{"formula": "isolated W adatom on Ir(111) under 1.5% biaxial compressive strain", "xc": "r2SCAN+rVV10", "d_min(adatom–Ir) at the saddle point of the lowest-energy hopping path [Å]": 2.28, "height h at the TS of the most favorable hop, above the top atom of the clean surface [Å]": 1.79, "atoms-in-molecules (AIM) charge at the saddle point of the minimum-barrier hop [e]": 0.83, "magnitude of the Hirshfeld atomic spin population N↑ − N↓ of the adatom at the easiest hop's saddle point [μ_B]": 0.00}